glassy Ge9Si12Te60Se19 (at.%) was studied in r²SCAN+rVV10 (remark: a learned potential made the glass), where its density equals 4.830 g/cm^3, its modulus of elasticity equals 16.669 GPa, its ⟨CN⟩ equals 2.493, its mean bond length ⟨d⟩ equals 2.575 Å and its formation energy per atom (E_form) equals -0.044 eV/atom. amorphous Al11Te89 oxide was studied in DFT (r2SCAN) (remark: a learned potential made the glass), where its ε_s equals 19.092. glassy Ge20As7Se73 (at.%) was studied in hybrid DFT (HSE06) (remark: a learned potential made the glass), where its calculated band gap (tail states excluded) equals 2.324 eV. Within r²SCAN+rVV10, glassy Ge31As32Te37 (at.%) (remark: a learned potential made the glass) is found to have a c_v (harmonic, 500 K) of 0.262 J g⁻¹ K⁻¹ and a c_v (harmonic, 600 K) of 0.263 J g⁻¹ K⁻¹.